First-principles data

Q: What does PET-MAD-S 1.6 (machine-learned potential) give for trigonal MgCd2Zn3S6 (P3m1)?
A: The B0 is 65 GPa.

Task: estimate the MACE-MPA-0 (machine-learned potential) result for tetragonal HfTa2CN2 (I4mm).
Answer: elastic constant C44 110.9 GPa, Poisson's ratio (Voigt–Reuss–Hill average) 0.310, vL (polycrystal) 5.992 km s⁻¹, polycrystalline shear wave velocity 3.144 km s⁻¹ and elastic Debye temperature θD 466.8 K

Task: estimate the HSE06 result for BaCaSr4In2O2 (I4/mmm).
Answer: mean atomic volume 28.2 A^3/atom

Q: What does HSE06 give for FeB-type titanium monosilicide (+1.6% biaxial strain in the (100) plane)?
A: The lowest zone-centre optic mode frequency (negative when imaginary) is 173.7 cm⁻¹.

Task: estimate the ωB97X result for rhombohedral LiScSn2O6 (R3) (+2.4% uniaxial strain along [0001]).
Answer: mean atomic volume 11.8 A^3/atom

Task: estimate the PBEsol result for trigonal BaSr2O3 (P-3m1).
Answer: elastic constant C33 153.7 GPa, elastic constant C44 53.38 GPa, Poisson's ratio (Voigt–Reuss–Hill average) 0.259, vL (polycrystal) 5.271 km s⁻¹, polycrystalline shear wave velocity 3.005 km s⁻¹ and elastic Debye temperature θD 379.2 K

Task: estimate the PBEsol result for tetragonal LaMg2Si2 (I4/mmm).
Answer: formation enthalpy -0.49 eV atom⁻¹

Task: estimate the r2SCAN result for V3Re (P4/mmm).
Answer: density ρ 10.45 g cm⁻³, average nearest-neighbor distance 2.595 Å, unit cell dimension a 2.992 Å, c-axis lattice parameter 6.019 Å and avg. NN distance at the Re site (8 neighbors) 2.599 Å